HSE06 gives ordered K0.5Rb0.5CdIrCl6 (C2, #5) an energy of mixing from RbCdIrCl6 and KCdIrCl6 in the P312 structure of 1.190 meV/atom. HISS gives the (110) surface plane of Sc3CoZn2 intermetallic (P4/mmm, #123) (film 6.8 angstroms in thickness) a calculated band gap of 0.00 eV. GGA-PBEsol predicts that the (10-11) surface plane of Nb6Cu7 intermetallic (R-3m, #166) (film 12.6 angstroms in thickness) has a density of states within about 0.2 eV of the Fermi level of 0.961 states/eV per atom. r²SCAN gives the (11-20) AtOTl3 surface (P6_3/mmc, #194) (film 10.8 angstroms in thickness) a calculated band gap of 1.78 eV. r²SCAN+SOC gives a gallium dopant on an aluminum site (Ga_Al) (site 3 of 4) in Ti3Al7 intermetallic (P-1, #2) (site fraction 1/21) (remark: doubtful: it includes the strain energy of another functional's geometry) a substitution energy of -0.02 eV. r²SCAN predicts that RbCoBiCl6 (P312) (remark: doubtful) has a hole mass (harmonic mean over directions) of 3.877 m_e. r²SCAN gives the (100) surface plane of Zr2PdH2 (zirconium palladium hydride) (I4/mmm, #139) (film 4.7 angstroms in thickness) a density of states within about 0.2 eV of the Fermi level of 0.668 states/eV per atom. HSE06 gives a neutral barium vacancy defect (Vac_Ba) (13-fold site) in Ba5Bi2O2 (barium bismuth oxide) (P4/mmm, #123) (calculated in a cell of 36 atoms) (remark: doubtful) a net spin moment of the cell of 0.496 μB and a largest spin moment on one atom of 0.071 μB.